| Compound | Space group | Case | Method | Remark | Result |
|---|---|---|---|---|---|
| tetragonal Ga2Al3As5 | I-4m2 | - | DFT (PBEsol) | - | cell volume per atom 22.8 Å³ per atom |
| orthorhombic Sr2Mg2SeS3 | Pmm2 | - | HSE06+BSE | - | BSE refractive index at 589 nm 2.458 |
| rhombohedral CaBiO3 | R3 | at 10 GPa | HISS | - | calculated minimum vertical band gap 4.162 eV |
| orthorhombic Al2BN2P | Imm2 | on the lattice of Ga2BN2P | DFT (PBEsol) | - | calculated minimum vertical band gap 1.335 eV |
| rhombohedral CsRbHCl | R3m | +1.6% biaxial strain in the (0001) plane | GW (G0W0 from PBE) | - | calculated minimum vertical band gap 5.726 eV |
| orthorhombic BaCuSn | Imm2 | on the lattice of BaAgSn | r²SCAN+SOC | - | N(E) within ~0.2 eV of E_F 0.221 states/eV per atom |
| rhombohedral AlSiS | R-3m | +1.5% biaxial strain in the (0001) plane, other dimensions held | r²SCAN+rVV10 | - | E(ε) − E(0) 5.022 meV/atom; average in-plane stress (tensile positive) 2.486 GPa |
| monoclinic Zn4Sn2TeSe5 | C2/m | - | MACE-MPA-0 (machine-learned potential) | - | lowest ω_opt(Γ) (< 0 if imaginary) -47.09 cm-1 |
| rhombohedral Ba4N2HCl | R-3m | - | r2SCAN meta-GGA | - | direction-averaged hole mass m_h (harmonic mean) 1.586 m₀ |
| MgHgO2 | R-3m | - | mBJ | - | electron effective mass 0.56 m₀ |
| SnMo2CGe2 | I-4m2 | - | DFT-LDA | - | N(E) within ~0.2 eV of E_F 0.546 states/eV per atom |
| tetragonal GeSi5 | I-4m2 | - | r2SCAN meta-GGA | without LO-TO splitting | highest Γ-point phonon frequency 504 cm-1 |
| tetragonal Hf2RhAu3 | P4mm | -1% uniaxial strain along [110] | SevenNet-0 (machine-learned potential) | - | lowest ω_opt(Γ) (< 0 if imaginary) 47.44 cm-1 |
| LaRuGa5 | P4/mmm | - | WC | doubtful | N(E) within ~0.2 eV of E_F 0.349 states/eV per atom |
| rhombohedral Cd3Zn2SSe4 | R3m | - | HSE06 hybrid DFT | - | calculated energy band gap 1.65 eV |
| orthorhombic Mo3Ni | Cmmm | - | r²SCAN+rVV10 | - | N(E) within ~0.2 eV of E_F 0.775 states/eV per atom; avg. Fermi velocity v_F 4.719 10⁵ m/s; direction-averaged ω_p 6.755 eV; direction-averaged ρλ 6.743 10⁻¹⁶ Ω m² |